Simulation summary

Formula, Symmetry, Method, Remark, Result
MnFe₂MgN, P4/mmm, r2SCAN meta-GGA, doubtful: it relaxed to a cell whose proportions differ from the given one's by over 8%, compression modulus 153 GPa
Ta4Zr3W, P4/mmm, PET-OMAD-S (machine-learned potential), -, Voigt–Reuss–Hill shear modulus 27.22 GPa; isotropic Young's modulus in the Voigt–Reuss–Hill (VRH) scheme 76.41 GPa; second-order elastic constant C11 177.6 GPa; second-order elastic constant C12 139.8 GPa; second-order elastic constant C13 102.7 GPa; second-order elastic constant C33 156.4 GPa
Ba₂SrRu₃O₉, R-3m, DFT (PBEsol), -, enthalpy of formation -1.93 eV per atom
Cu₂BiAlSe₄, I-42m, SevenNet-0 (machine-learned potential), -, V/N 25.1 Å³ per atom
VZnGa₂, I-4m2, vdW-DF3-opt2, -, DOS near EF (about ±0.2 eV) 0.498 states/eV per atom; mean magnitude of the group velocity on the Fermi surface 3.654 10⁵ m/s
Hf₂W₂C₃, C2/m, MACE-MPA-0 (machine-learned potential), -, "Voigt–Reuss–Hill shear modulus 107.8 GPa; isotropic Young's modulus in the Voigt–Reuss–Hill (VRH) scheme 278.6 GPa; Hill-averaged Poisson ratio 0.292; longitudinal sound speed in the polycrystalline material 5.115 km/s; speed of sound (shear waves, polycrystal) 2.770 km/s; Debye temperature from elastic wave velocities 392.9 K"
MgCdZnTe₃, P6₃mc, SCAN+rVV10, -, me* 0.12 mₑ
CoCu₂AuIn₂, P-4m2, MACE-MPA-0 (machine-learned potential), -, enthalpy of formation 0.09 eV per atom